Pt$_3$Ag$_2$ [R$\bar{3}$m], (10$\bar{1}$1)-oriented surface, 4.8 Å slab by DFT-PBEsol -> density of states within about 0.2 eV of the Fermi level 1.157 states/eV per atom
CrIr$_5$, (10-10) film, film thickness ca. 12 Å, Miller–Bravais indices {11-20} in the hexagonal parent, Co substitution at the outermost Ir positions by DFT-r2SCAN (remark: doubtful: the cells may be in different spin or electronic states, so their differences needn't come from the stated change) -> density of states within about 0.2 eV of the Fermi level 0.978 states/eV per atom
TaW [Fd$\bar{3}$m], (311)-oriented surface, 3.9 Å slab by DFT-r2SCAN -> density of states within about 0.2 eV of the Fermi level 1.126 states/eV per atom
W6Mo [Fmmm], (010) surface, 8.9 Å film by DFT-r2SCAN (remark: doubtful) -> density of states within about 0.2 eV of the Fermi level 0.741 states/eV per atom
LaYRhCu [F-43m], (110) surface, 4.9 Å film by r2SCAN+SOC (remark: doubtful) -> density of states within about 0.2 eV of the Fermi level 0.824 states/eV per atom
YRu$_2$GeSi [I4mm], (100)-oriented surface, 6.2 Å slab by DFT (LDA) -> density of states within about 0.2 eV of the Fermi level 0.716 states/eV per atom
Au$_2$Al [Pnma], (001)-oriented surface, 8.9 Å slab by DFT-HSE06 (remark: doubtful) -> density of states within about 0.2 eV of the Fermi level 0.346 states/eV per atom
MoNi$_5$ [Cmmm], (100)-oriented surface, 7.1 Å slab by DFT-r2SCAN -> density of states within about 0.2 eV of the Fermi level 1.067 states/eV per atom
ScZr3Cu4 [P4/mmm], (110) surface, 9.1 Å film by optB88-vdW -> density of states within about 0.2 eV of the Fermi level 1.048 states/eV per atom
monoclinic wolframite-type CuWO$_4$, (001)-oriented surface, 7.5 Å slab by AM05 (remark: not the ground state) -> density of states within about 0.2 eV of the Fermi level 0.536 states/eV per atom
Ge$_3$Te$_4$ [C2/m], (110)-oriented surface, 11.4 Å slab by DFT-PBEsol -> density of states within about 0.2 eV of the Fermi level 0.351 states/eV per atom
Nb2WMo8 [C2/m], (100) surface, 7.8 Å film by r2SCAN+SOC -> density of states within about 0.2 eV of the Fermi level 0.896 states/eV per atom
Ag$_4$Cu [P4/nmm], (100)-oriented surface, 5.7 Å slab by DFT-PBEsol -> density of states within about 0.2 eV of the Fermi level 0.332 states/eV per atom
Sc$_2$Co$_2$Zn [Immm], (100)-oriented surface, 11.8 Å slab by DFT-PBEsol -> density of states within about 0.2 eV of the Fermi level 0.745 states/eV per atom
Ti$_2$PSe$_2$ [R$\bar{3}$m], sheet, layer count 3 by LDA (VWN) -> density of states within about 0.2 eV of the Fermi level 0.417 states/eV per atom
HfAu$_5$ [C2/m], (100)-oriented surface, 8.8 Å slab by r2SCAN+SOC -> density of states within about 0.2 eV of the Fermi level 0.456 states/eV per atom
LuNiAl$_2$ [Cmcm] by DFT-HSE06 -> density of states within about 0.2 eV of the Fermi level 0.315 states/eV per atom
Ti2Nb [I4/mmm] by mTASK -> density of states within about 0.2 eV of the Fermi level 1.538 states/eV per atom, mean Fermi velocity 3.099 10⁵ m/s
BaSr$_2$Cu [R$\bar{3}$m], (11$\bar{2}$0)-oriented surface, 8.7 Å slab by MS1 -> density of states within about 0.2 eV of the Fermi level 1.374 states/eV per atom
Ba$_4$AgIn [P4/mmm], (101)-oriented surface, 15.9 Å slab by SOGGA -> density of states within about 0.2 eV of the Fermi level 1.173 states/eV per atom
CoPtNiAl [R3m], (11$\bar{2}$0)-oriented surface, 5.4 Å slab by DFT-PBEsol -> density of states within about 0.2 eV of the Fermi level 1.114 states/eV per atom, spin polarisation near the Fermi level -65.27 %, largest spin moment on one atom 1.635 μB
Ti4CuSi4 [C2/m], (010) surface, 3.6 Å film by DFT (LDA) -> density of states within about 0.2 eV of the Fermi level 1.166 states/eV per atom
TiMnSb [P4/nmm] by DFT-HSE06 -> density of states within about 0.2 eV of the Fermi level 0.248 states/eV per atom
Mg$_6$Pd$_2$Cu [P$\bar{3}$m1], (11$\bar{2}$0)-oriented surface, 9.1 Å slab by HSE12s (remark: doubtful) -> density of states within about 0.2 eV of the Fermi level 0.339 states/eV per atom